Calculated properties

Formula, Space group, Case, Method, Remark, Result
Hf3Co2Si3, "Cmcm, #63", -, rev-vdW-DF2, -, N(E) within ~0.4 eV of E_F 0.721 states/eV per atom
AlCu, "P-1, #2", "neutral aluminum vacancy (next to 6 Al and 6 Cu), 30-atom supercell", LAK, -, N(E) within ~0.4 eV of E_F 0.224 states/eV per atom
WGeSi, I4mm, "neutral W vacancy, 27-atom cell", GGA-PBE, -, N(E) within ~0.4 eV of E_F 0.200 states/eV per atom
TiTaSi2, R-3m, -, WC, -, N(E) within ~0.4 eV of E_F 0.563 states/eV per atom
LaPd5, "P6/mmm, #191", "neutral lanthanum vacancy, 36-atom supercell", GGA-PBE, -, N(E) within ~0.4 eV of E_F 0.846 states/eV per atom
FeCu3Co4Mn4Ni4, "I4mm, #107", -, GGA-PBE, -, N(E) within ~0.4 eV of E_F 0.945 states/eV per atom; spin polarization around the Fermi energy 3.26 %; maximum local spin moment 2.930 μ_B; FeCoMnNi–CuCoMnNi mixing energy (P4mm endmembers as reference) 0.625 meV/atom
In4Sn3Pb, "I-42m, #121", -, GGA-PBEsol, -, N(E) within ~0.4 eV of E_F 0.533 states/eV per atom; InSn–InPb mixing energy (I-4m2 endmembers as reference) -0.992 meV/atom
PtSeTe, "P3m1, #156", "bismuth atom occupying a selenium lattice site, substitution level 1/9", rev-vdW-DF2, "doubtful: the average over energy may be far from the value at the Fermi level itself, and can even change the other way", N(E) within ~0.4 eV of E_F 0.304 states/eV per atom
hexagonal close-packed Zn (10-10), -, t_film = 9.1 Å, GGA-PBE, -, N(E) within ~0.4 eV of E_F 0.321 states/eV per atom
LiBC5, Amm2, "neutral B interstitial, 28-atom cell", GGA-PBE, -, N(E) within ~0.4 eV of E_F 0.089 states/eV per atom
HfZrTi2N4, "Pmm2, #25", "neutral zirconium vacancy, 32-atom supercell", GGA-PBE, -, N(E) within ~0.4 eV of E_F 0.309 states/eV per atom
Zr3Ti3NiAl2, "Amm2, #38", -, GGA-PBEsol, -, N(E) within ~0.4 eV of E_F 1.095 states/eV per atom
ZrMoN2, P-6m2, "O substituting for N, 1 in 18", LDA, -, N(E) within ~0.4 eV of E_F 0.533 states/eV per atom
δ-NbNi3, -, -, GGA-PBE, -, N(E) within ~0.4 eV of E_F 0.664 states/eV per atom
Al2Au, "I4/mcm, #140", "neutral aluminum vacancy, 24-atom supercell", PBE+D3, -, N(E) within ~0.4 eV of E_F 0.361 states/eV per atom
CoNi4Si10, "I4/mmm, #139", -, TPSS, -, N(E) within ~0.4 eV of E_F 0.231 states/eV per atom
SrPtGe3, I4mm, "Ca substituting for Sr, 11.1% Ca", GGA-PBEsol, -, N(E) within ~0.4 eV of E_F 0.321 states/eV per atom
TaWS4, P-6m2, "neutral W vacancy, 24-atom cell", rev-vdW-DF2, -, N(E) within ~0.4 eV of E_F 0.649 states/eV per atom
Ag5Hg, P3m1, "Au substituting for Ag (site 6 of 10), 10% Au", GGA-PBE, -, N(E) within ~0.4 eV of E_F 0.273 states/eV per atom
GeSb2Te4, "R-3m, #166", "arsenic atom occupying a tellurium lattice site (next to 3 Sb and 3 Te), substitution level 1/16", GGA-PBEsol, -, N(E) within ~0.4 eV of E_F 0.391 states/eV per atom
ordered Sn0.1Si0.4Ge0.5, "Cm, #8", "neutral germanium vacancy (site 2 of 5), 30-atom supercell", vdW-DF2, -, N(E) within ~0.4 eV of E_F 0.205 states/eV per atom
TaMoS2Se2, "P3m1, #156", -, PBE+D3(BJ), doubtful, N(E) within ~0.4 eV of E_F 0.352 states/eV per atom
Hf3ZnN, "Cmcm, #63", "carbon atom occupying a nitrogen lattice site, substitution level 1/6", r2SCAN+rVV10, -, N(E) within ~0.4 eV of E_F 0.536 states/eV per atom
LuLaTe6, -, "selenium atom occupying a tellurium lattice site (next to 1 La and 4 Lu) in a sheet, +2.4% in-plane biaxial strain, 16.7% Se doping", LDA+SOC, doubtful, N(E) within ~0.4 eV of E_F 0.310 states/eV per atom